## layer of P adatoms on the Al-terminated (100) surface of RuAl, 1.07 nm² cell
rev-vdW-DF2 results
work function (0.9 per nm²): 3.86 eV
mean Bader charge per adsorbate (0.9 per nm²): -1.75 e
work function (3.7 per nm²): 4.88 eV
mean Bader charge per adsorbate (3.7 per nm²): -1.67 e
work function (5.6 per nm²): 5.17 eV
mean Bader charge per adsorbate (5.6 per nm²): -1.59 e

## Mo in Im-3m, freestanding 0.73 nm thick membrane with (111) surface orientation, made, 8 atomic layers, with 5.8 H atoms/nm² adsorbed in an ordered layer on the top face
r2SCAN results
remark: this method missed its lab check on elements' work functions
work function (mean of the top and bottom faces): 4.06 eV

## O-adsorbed Cu(111) (θ = 27.3 O/nm², initially adsorbate-free surface), 0.66 nm² cell
RPBE//r2SCAN+rVV10 results
remark: a rebuilt layer, which a real surface needn't reach; r2SCAN+rVV10 missed its lab check on level shifts
work function: 5.20 eV
change in work function from the unmodified surface: 0.54 eV

## initially bare Ru(0001), after adsorbing 11.9 H per nm², 0.76 nm² cell
r2SCAN+rVV10 results
remark: this method missed its lab check on level shifts
work function: 5.12 eV
change in work function from the unmodified surface: 0.04 eV

## TiN in Fm-3m, freestanding 3.06 nm thick membrane with (111) surface orientation, made, 25 atomic layers, both faces Ti-terminated
RPBE on rescaled r2SCAN geometries results
remark: this method missed its lab check on elements' work functions
work function: 4.34 eV